Relaxed structures from a DFT study of Ta at the Σ3 (112)[1-10] symmetric tilt grain boundary in fcc Ir

They can include metastable forms and reference structures, such as a clean host or a free molecule. Learned potentials proposed many of the starting structures, and made any amorphous part.

A slab (Ir127Ta), relaxed in r2SCAN with the first 16 atoms held:
128
Lattice="5.4376 6.6597 0 -5.4376 6.6597 0 0 0 37.24" pbc="T T F"
Ir -2.042 2.775 17.245
Ir 0.677 2.776 17.245
Ir -2.042 9.435 17.245
Ir 0.677 9.435 17.245
Ir -3.402 4.942 18.081
Ir -0.683 4.942 18.081
Ir 2.036 4.942 18.081
Ir -0.683 11.602 18.081
Ir -0.683 1.612 19.157
Ir -3.402 8.273 19.157
Ir -0.683 8.272 19.157
Ir 2.036 8.272 19.157
Ir -4.761 6.105 19.993
Ir -2.042 6.105 19.993
Ir 0.677 6.106 19.993
Ir 3.396 6.105 19.993
Ir -2.045 5.099 6.496
Ir 0.674 5.099 6.495
Ir 3.393 5.099 6.495
Ir 0.674 11.758 6.495
Ir -3.404 7.229 7.211
Ir -0.685 7.229 7.211
Ir 2.034 7.229 7.211
Ir 4.752 7.229 7.211
Ir -2.045 2.769 7.837
Ir 0.674 2.769 7.836
Ir -2.045 9.428 7.837
Ir 0.674 9.428 7.836
Ir -3.405 4.985 8.716
Ir -0.686 4.985 8.716
Ir 2.032 4.985 8.716
Ir -0.686 11.645 8.716
Ir -4.764 7.243 9.529
Ir -2.045 7.242 9.529
Ir 0.674 7.242 9.529
Ir 3.392 7.242 9.529
Ir -0.685 2.787 10.232
Ir 2.033 2.787 10.232
Ir -0.685 9.447 10.232
Ir 2.034 9.447 10.232
Ir -2.044 4.993 11.042
Ir 0.675 4.992 11.042
Ir 3.394 4.992 11.042
Ir 0.675 11.652 11.042
Ir -3.403 7.212 11.854
Ir -0.684 7.212 11.854
Ir 2.035 7.212 11.854
Ir 4.753 7.212 11.854
Ir -2.043 2.788 12.585
Ir 0.676 2.788 12.585
Ir -2.043 9.448 12.585
Ir 0.676 9.448 12.585
Ir -3.404 5.007 13.41
Ir -0.685 5.007 13.409
Ir 2.034 5.007 13.409
Ir -0.685 11.666 13.409
Ir -4.761 7.216 14.217
Ir -2.042 7.216 14.217
Ir 0.677 7.216 14.217
Ir 3.395 7.215 14.217
Ir -0.684 2.772 14.918
Ir 2.035 2.772 14.918
Ir -0.683 9.432 14.918
Ir 2.036 9.431 14.918
Ir -2.042 5.003 15.783
Ir 0.677 5.004 15.782
Ir 3.396 5.003 15.781
Ir 0.677 11.663 15.782
Ir -3.402 7.197 16.609
Ir -0.683 7.197 16.609
Ir 2.036 7.196 16.61
Ir 4.754 7.196 16.61
Ir -0.682 3.868 20.633
Ir 2.036 3.867 20.623
Ir -0.683 10.526 20.623
Ir 2.034 10.527 20.634
Ir 0.679 1.67 21.456
Ir -2.042 8.338 21.46
Ir 0.675 8.33 21.455
Ir 3.396 8.335 21.46
Ir -3.403 6.106 22.32
Ir -0.683 6.106 22.319
Ir 2.035 6.101 22.325
Ir 4.754 6.101 22.325
Ir -2.043 3.887 23.031
Ir 0.661 3.887 22.994
Ir -2.043 10.548 23.024
Ir 0.691 10.547 22.995
Ir -0.681 1.677 23.834
Ir -3.401 8.339 23.83
Ir -0.688 8.339 23.83
Ir 2.03 8.336 23.834
Ir -2.043 6.094 24.642
Ir -4.762 6.126 24.661
Ir 0.676 6.125 24.661
Ir 3.394 6.109 24.665
Ir -0.681 3.887 25.39
Ir 2.033 3.885 25.384
Ir -0.684 10.543 25.385
Ir 2.03 10.546 25.39
Ir 0.693 1.69 26.191
Ir -2.044 8.335 26.199
Ir 0.658 8.349 26.191
Ir 3.393 8.322 26.203
Ir -3.405 6.122 27.015
Ir -0.684 6.122 27.015
Ir 2.036 6.113 27.019
Ir 4.75 6.113 27.02
Ir -2.044 3.912 27.707
Ir 0.675 3.918 27.719
Ir 0.674 10.578 27.72
Ta -2.044 10.556 27.777
Ir -0.685 1.656 28.525
Ir -3.409 8.318 28.529
Ir -0.682 8.317 28.53
Ir 2.032 8.315 28.526
Ir -4.785 6.072 29.426
Ir -2.044 6.088 29.396
Ir 0.698 6.072 29.427
Ir 3.395 6.101 29.412
Ir -0.692 3.893 30.031
Ir 2.041 10.553 30.031
Ir 2.048 3.894 30.062
Ir -0.699 10.553 30.063
Ir 0.658 1.743 30.751
Ir -2.043 8.409 30.756
Ir 0.693 8.403 30.752
Ir 3.394 8.464 30.763

A slab (Ir127Ta), relaxed in r2SCAN with the first 16 atoms held:
128
Lattice="5.4376 6.6597 0 -5.4376 6.6597 0 0 0 37.24" pbc="T T F"
Ir -2.042 2.775 17.245
Ir 0.677 2.776 17.245
Ir -2.042 9.435 17.245
Ir 0.677 9.435 17.245
Ir -3.402 4.942 18.081
Ir -0.683 4.942 18.081
Ir 2.036 4.942 18.081
Ir -0.683 11.602 18.081
Ir -0.683 1.612 19.157
Ir -3.402 8.273 19.157
Ir -0.683 8.272 19.157
Ir 2.036 8.272 19.157
Ir -4.761 6.105 19.993
Ir -2.042 6.105 19.993
Ir 0.677 6.106 19.993
Ir 3.396 6.105 19.993
Ir -2.044 5.099 6.496
Ir 0.674 5.099 6.496
Ir 3.393 5.099 6.496
Ir 0.674 11.758 6.496
Ir -3.404 7.229 7.211
Ir -0.685 7.229 7.211
Ir 2.034 7.229 7.211
Ir 4.752 7.229 7.211
Ir -2.045 2.769 7.837
Ir 0.674 2.769 7.837
Ir -2.045 9.428 7.837
Ir 0.674 9.428 7.837
Ir -3.405 4.985 8.716
Ir -0.686 4.985 8.716
Ir 2.033 4.985 8.716
Ir -0.686 11.644 8.716
Ir -4.764 7.242 9.529
Ir -2.045 7.242 9.529
Ir 0.674 7.242 9.529
Ir 3.393 7.242 9.529
Ir -0.685 2.787 10.233
Ir 2.034 2.787 10.233
Ir -0.685 9.447 10.232
Ir 2.034 9.447 10.233
Ir -2.044 4.992 11.042
Ir 0.675 4.992 11.042
Ir 3.394 4.992 11.042
Ir 0.675 11.652 11.042
Ir -3.403 7.211 11.854
Ir -0.684 7.211 11.854
Ir 2.035 7.211 11.854
Ir 4.753 7.211 11.854
Ir -2.043 2.788 12.585
Ir 0.676 2.788 12.585
Ir -2.043 9.447 12.585
Ir 0.676 9.448 12.585
Ir -3.404 5.007 13.41
Ir -0.685 5.006 13.409
Ir 2.034 5.007 13.41
Ir -0.685 11.666 13.41
Ir -4.761 7.215 14.216
Ir -2.042 7.215 14.216
Ir 0.676 7.215 14.216
Ir 3.395 7.215 14.216
Ir -0.683 2.771 14.918
Ir 2.035 2.771 14.917
Ir -0.683 9.431 14.918
Ir 2.035 9.431 14.917
Ir -2.041 5.003 15.782
Ir 0.677 5.003 15.782
Ir 3.396 5.003 15.782
Ir 0.677 11.663 15.782
Ir -3.402 7.196 16.609
Ir -0.683 7.197 16.609
Ir 2.036 7.196 16.609
Ir 4.755 7.196 16.61
Ir -0.683 3.866 20.645
Ir 2.037 3.865 20.631
Ir -0.683 10.525 20.626
Ir 2.035 10.524 20.631
Ir 0.678 1.67 21.459
Ir -2.041 8.332 21.457
Ir 0.676 8.332 21.458
Ir 3.396 8.329 21.459
Ir -3.404 6.1 22.316
Ir -0.683 6.103 22.316
Ir 2.037 6.1 22.316
Ir 4.754 6.097 22.316
Ir -2.043 3.885 23.022
Ir 0.676 3.885 23.022
Ir -2.04 10.544 23.023
Ir 0.673 10.543 23.023
Ir -0.685 1.672 23.836
Ir -3.401 8.332 23.832
Ir -0.685 8.338 23.838
Ir 2.031 8.332 23.832
Ir -2.045 6.122 24.645
Ir 0.677 6.121 24.645
Ir -4.762 6.112 24.655
Ir 3.395 6.112 24.655
Ir -0.685 3.884 25.382
Ir 2.022 3.881 25.356
Ir -0.684 10.546 25.401
Ir 2.047 10.541 25.355
Ir 0.681 1.665 26.2
Ir -2.039 8.327 26.201
Ir 0.67 8.327 26.201
Ir 3.389 8.324 26.2
Ir -3.401 6.118 27.002
Ir -0.685 6.088 26.981
Ir 2.031 6.118 27.002
Ir 4.752 6.111 27.014
Ir -2.055 3.908 27.694
Ir 0.682 3.908 27.695
Ir -2.03 10.57 27.771
Ir 0.659 10.57 27.77
Ir -0.687 1.656 28.527
Ir -3.386 8.333 28.533
Ir -0.686 8.32 28.54
Ir 2.015 8.333 28.532
Ir -4.766 6.122 29.38
Ir -2.039 6.082 29.368
Ir 0.67 6.082 29.368
Ir 3.396 6.122 29.381
Ir -0.685 3.904 30.036
Ir 1.994 3.878 30.047
Ir 2.073 10.54 30.046
Ta -0.686 10.533 30.11
Ir 0.653 1.765 30.765
Ir -2.064 8.417 30.78
Ir 0.695 8.417 30.78
Ir 3.413 8.426 30.766
